With HISS, we obtain for a neutral Fe vacancy in BaEuFe₂O₅ (space group P4/mmm, No. 123) (36-atom cell) (remark: not the ground state) a net spin moment of the cell of 54 μB and a largest spin moment on one atom of 5.964 μB.
With HSE06+D3(BJ), we obtain for a 2D slab of Se₆TeTi₂ (space group C2/m, No. 12) (3 layers) a calculated smallest direct gap of 0.639 eV.
With r²SCAN, we obtain for Cu₂Se₂SiTe₂Zn (space group C2, No. 5) a formation energy of -0.34 eV per atom.
With MACE-MPA-0 (machine-learned potential), we obtain for Ba₂O₃Sr (space group Fddd, No. 70) a bulk modulus of 68 GPa.
Calculations on a (010)-oriented slab of thallium monofluoride (about 9 Å thick, with In for the outermost Tl) with rMGGAC yield an ionization potential of 5.39 eV.
With HSE06, we obtain for a (001)-oriented surface of O₄SbV (space group P2₁/c, No. 14) (7.7 Å film) (remark: not the ground state; doubtful) a calculated band gap of 1.13 eV.
Calculations on a neutral Rh vacancy (site 1 of 3) in PdRh₃Y₄ (space group P4/mmm, No. 123) (32-atom cell, from the pure elements) with PET-OMat-S (machine-learned potential) yield a formation energy of 1.49 eV.
Calculations on a Fe dopant on a Ni site in Hf₃NiSi₃ (space group C2/m, No. 12) (1 in 6) with r²SCAN yield a lattice constant a of 9.761 Å, a lattice constant b of 3.808 Å, a lattice constant c of 12.74 Å, a mean distance from the doped site to its 4 nearest neighbours of 2.301 Å and a change in volume per atom of -0.049 %.
With HSE06, we obtain for the (001) surface of CaTiF6 (space group Fm-3m) (12.3 Å film) an electron affinity of 4.12 eV.
With MVS, we obtain for a (101̄0)-oriented surface of Al₂Rh (space group P6̄2m, No. 189) (18.4 Å film) a work function of 4.64 eV.
With PET-OMat-S (machine-learned potential), we obtain for a neutral In vacancy in Ag9In2Bi (space group P4/mmm) (24-atom cell, from the pure elements) a formation energy of 0.86 eV.
With r²SCAN, we obtain for the (010) surface of Cs2SnZn2Te4 (space group C2/m) (4.5 Å film) an ionization potential of 4.37 eV.
Calculations on a neutral Sc interstitial in Sc2TiGa9 (space group P4/mmm) (24-atom cell, from the pure elements) with r²SCAN yield a formation energy of 2.67 eV.
Calculations on Al₇P₄Sb₃ (space group R3, No. 146) with PBEsol yield a volume of 23.8 Å³ per atom.
Calculations on Ag₂Ca₃F₈ (space group P2/m, No. 10) with r²SCAN yield a formation energy of -3.19 eV per atom.
Calculations on Ba2Bi2S5 (space group C2/m) with r²SCAN yield a lattice constant a of 14.61 Å, a lattice constant b of 5.373 Å and a lattice constant c of 8.506 Å.
With MS0, we obtain for a (112̄0)-oriented surface of CHf₆Sn (space group R3̄, No. 148) (12.7 Å film) a density of states within about 0.2 eV of the Fermi level of 0.854 states/eV per atom.
With MACE-MPA-0 (machine-learned potential), we obtain for InZr₂ (space group Cmcm, No. 63) a shear modulus (Hill average) of 47.66 GPa, a Young's modulus (Hill average) of 123.0 GPa, an elastic constant C11 of 155.2 GPa, an elastic constant C12 of 77.12 GPa, an elastic constant C13 of 52.25 GPa and an elastic constant C33 of 206.3 GPa.
With r²SCAN, we obtain for CoFeTi₆ (space group C2/m, No. 12) a mean distance from Co to its 8 nearest neighbours of 2.597 Å.
With r2SCAN+rVV10, we obtain for a Sn dopant on an In site in AgCl₆InLi₂ (space group R3, No. 146) (1 in 4) a net spin moment of the cell of 1 μB and a largest spin moment on one atom of 0.283 μB.
With PBEsol, we obtain for the (100) surface of SrVCoP2 (space group I-4m2) (5.7 Å film) a net magnetic moment of 0.32 μB per atom.
Calculations on BeZnTe2 (space group Pmn21) with PET-MAD-S 1.6 (machine-learned potential) yield a shear modulus (Hill average) of 30.92 GPa, a Young's modulus (Hill average) of 76.91 GPa, a Poisson's ratio (Hill average) of 0.244, a longitudinal speed of sound in a polycrystal of 4.123 km/s, a transverse speed of sound in a polycrystal of 2.400 km/s and an elastic Debye temperature of 269.4 K.
Calculations on a 2D slab of O₆Pt₂Sn with GAM yield an electron affinity of 5.24 eV.
Calculations on a (110)-oriented surface of CrNb₂Ru (space group P4/mmm, No. 123) (8.7 Å film) with LDA (VWN) (remark: doubtful: it includes the strain energy of another functional's geometry) yield a surface energy of 2.97 J/m².